{"formula": "CrRu2Ga", "sg": "Fm-3m", "xc": "SevenNet-l3i5 (machine-learned potential)", "remark": "without LO-TO splitting", "highest zone-center phonon frequency [cm⁻¹]": 228}
{"formula": "LuTaO4", "sg": "Cmc21", "xc": "DFT-HSE06", "computed band gap [eV]": 5.2}
{"formula": "CdSb2", "sg": "P43212", "xc": "r2SCAN+D3(BJ)", "lowest optical phonon at the zone centre (negative if imaginary) [cm⁻¹]": 21.54}
{"formula": "NaLi2Se8S", "sg": "Imm2", "xc": "MS1", "remark": "doubtful: it includes the strain energy of another functional's geometry", "formation energy [eV per atom]": -0.4}
{"formula": "HfVW2", "sg": "Cmmm", "xc": "DFT (LDA)", "density of states within about 0.2 eV of the Fermi level [states/eV per atom]": 0.974, "mean Fermi velocity [10⁵ m/s]": 4.222}
{"formula": "MAX-phase Mo2GaC", "xc": "DFT-r2SCAN", "density of states within about 0.2 eV of the Fermi level [states/eV per atom]": 0.537, "energy relative to the R3m structure [meV/atom]": -2.58}
{"formula": "ZrCu3S4", "sg": "P-43m", "xc": "optB88-vdW", "volume [Å³ per atom]": 22}
{"formula": "Li2TlBiI4Br2", "sg": "P1", "xc": "MACE-MPA-0+D3(BJ) (machine-learned potential)", "shear modulus (Hill average) [GPa]": 6.61, "Young's modulus (Hill average) [GPa]": 17.18, "Poisson's ratio (Hill average)": 0.300, "longitudinal speed of sound in a polycrystal [km/s]": 2.154, "transverse speed of sound in a polycrystal [km/s]": 1.150, "elastic Debye temperature [K]": 115.4}
{"formula": "solid hydrogen peroxide (HO)", "xc": "HSE06+D3", "computed smallest direct gap [eV]": 7.305}
{"formula": "NbAlCo4", "sg": "F-43m", "xc": "TM", "remark": "doubtful", "volume [Å³ per atom]": 12}
{"formula": "GaAl2As2Sb", "sg": "I-4m2", "xc": "HSE06@PBE", "computed band gap [eV]": 1.7}
{"formula": "YZn2SbO6", "sg": "R3", "xc": "DFT-PBEsol", "remark": "without LO-TO splitting", "highest zone-center phonon frequency [cm⁻¹]": 680}